Calculated properties

Crystal; Case; Theory; Remark; Result
dissociation of adsorbed CH3NH into CH2NH* and H* on Al-terminated NiAl(100); -; harmonic transition-state theory on rev-vdW-DF2; "this method missed its lab check on barriers; the barrier may be too low, as DFT didn't follow the whole path"; "log10 of the forward rate constant in s⁻¹ (200 °C) 1.9; log10 of the forward rate constant in s⁻¹ (300 °C) 3.9; log10 of the forward rate constant in s⁻¹ (400 °C) 5.2; log10 of the backward rate constant in s⁻¹ (300 °C, per site at unit coverages) 1.6"
decomposition of surface-bound H2O to surface-bound OH and H on Mo(110) with 3.6 coadsorbed PF3 per nm²; 1.12 nm² cell; harmonic transition-state theory on rev-vdW-DF2; this method missed its lab check on clean surfaces' barriers; "log10 of the forward rate constant in s⁻¹ (200 °C) 9.8; log10 of the forward rate constant in s⁻¹ (300 °C) 10.4; log10 of the forward rate constant in s⁻¹ (400 °C) 10.8; log10 of the backward rate constant in s⁻¹ (300 °C, per site at unit coverages) -1.2"
reaction Ir(CH2CHCHCH2)(Cp)* → Ir(CH2CHCHCH2)* + (Cp)* on Ir(111) precovered with 7.4 O per nm²; 1.61 nm² cell; harmonic transition-state theory on RPBE//rev-vdW-DF2; "DFT didn't follow the whole path; may be too fast, as any rise to the separated fragments isn't counted; the reactant is unbound in this method, so this means little"; "log10 of the forward rate constant in s⁻¹ (200 °C) -3.1; log10 of the forward rate constant in s⁻¹ (300 °C) -0.2; log10 of the forward rate constant in s⁻¹ (400 °C) 1.9"
elementary step cyclo-CH(O)CHCHCHCH* → (Cp)* + O* over Rh(100); -; harmonic transition-state theory on RPBE//rev-vdW-DF2; -; "log10 of the forward rate constant in s⁻¹ (200 °C) 6.0; log10 of the forward rate constant in s⁻¹ (300 °C) 7.3; log10 of the forward rate constant in s⁻¹ (400 °C) 8.3; log10 of the backward rate constant in s⁻¹ (300 °C, per site at unit coverages) -1.1"
the reaction SiClN(CH3)2* → N(CH3)2* + SiCl* on Co/Si-terminated CoSi2(110); -; harmonic transition-state theory on RPBE//rev-vdW-DF2; -; "log10 of the forward rate constant in s⁻¹ (200 °C) 10.1; log10 of the forward rate constant in s⁻¹ (300 °C) 10.7; log10 of the forward rate constant in s⁻¹ (400 °C) 11.1; log10 of the backward rate constant in s⁻¹ (300 °C, per site at unit coverages) 4.0"
BH3(ads) → BH2(ads) + H(ads) on Ru(0001) with 1.3 nm⁻² of preadsorbed hexafluoroacetylacetonate; 1.59 nm² cell, hfac: hexafluoroacetylacetonate; harmonic transition-state theory on rev-vdW-DF2; this method missed its lab check on clean surfaces' barriers; "log10 of the forward rate constant in s⁻¹ (200 °C) 10.9; log10 of the forward rate constant in s⁻¹ (300 °C) 11.4; log10 of the forward rate constant in s⁻¹ (400 °C) 11.7; log10 of the backward rate constant in s⁻¹ (300 °C, per site at unit coverages) 11.5"
bond-breaking step that turns adsorbed (CH3)3CNH2 into adsorbed (CH3)3CNH plus hydrogen adatom on Hf/N-terminated HfN(100); -; harmonic transition-state theory on r²SCAN+rVV10//rev-vdW-DF2; "the same calculation in rev-vdW-DF2 missed its lab check on barriers; the barrier may be too low, as DFT didn't follow the whole path"; "log10 of the forward rate constant in s⁻¹ (200 °C) 4.0; log10 of the forward rate constant in s⁻¹ (300 °C) 5.4; log10 of the forward rate constant in s⁻¹ (400 °C) 6.5; log10 of the backward rate constant in s⁻¹ (300 °C, per site at unit coverages) -2.7; log10 of the reaction probability per collision from the gas (300 °C) -0.1"
conversion of surface-bound cyclo[CH(CH3)CH2CH2CH2CH2] to surface-bound cyclo[C(CH3)CH2CH2CH2CH2] and one hydrogen adatom on the scandium/silicon-terminated (010) face of ScSi (cell edges c < a < b); -; harmonic transition-state theory on RPBE//rev-vdW-DF2; the reactant is unbound in this method, so this means little; "log10 of the forward rate constant in s⁻¹ (200 °C) -0.8; log10 of the forward rate constant in s⁻¹ (300 °C) 1.5; log10 of the forward rate constant in s⁻¹ (400 °C) 3.2"
the reaction Ni(dmap)2* → Ni(dmap)* + dmap* on Ni/Si-terminated NiSi(010) (axes b < a < c); dmap: 1-dimethylamino-2-propoxide; harmonic transition-state theory on optB88-vdW//rev-vdW-DF2; the same calculation in rev-vdW-DF2 missed its lab check on barriers; "log10 of the forward rate constant in s⁻¹ (200 °C) 12.0; log10 of the forward rate constant in s⁻¹ (300 °C) 12.1; log10 of the forward rate constant in s⁻¹ (400 °C) 12.1; log10 of the backward rate constant in s⁻¹ (300 °C, per site at unit coverages) -4.1; log10 of the reaction probability per collision from the gas (300 °C) 0.0"
the reaction SiFI3* → SiI3* + F* on Si-terminated hexagonal MoSi2(10-11); -; harmonic transition-state theory on r²SCAN+rVV10//rev-vdW-DF2; the same calculation in rev-vdW-DF2 missed its lab check on barriers; "log10 of the forward rate constant in s⁻¹ (200 °C) 0.9; log10 of the forward rate constant in s⁻¹ (300 °C) 2.9; log10 of the forward rate constant in s⁻¹ (400 °C) 4.4; log10 of the reaction probability per collision from the gas (300 °C) -8.8"
reaction NiCp(NO)* → Ni(NO)* + (Cp)* on Al-terminated Ni2Al3(10-11); -; harmonic transition-state theory on RPBE//rev-vdW-DF2; "it probably has a faster way to split; no saddle, and the path may rise further"; "log10 of the forward rate constant in s⁻¹ (200 °C) 9.8; log10 of the forward rate constant in s⁻¹ (300 °C) 10.4; log10 of the forward rate constant in s⁻¹ (400 °C) 10.8; log10 of the reaction probability per collision from the gas (300 °C) 0.0"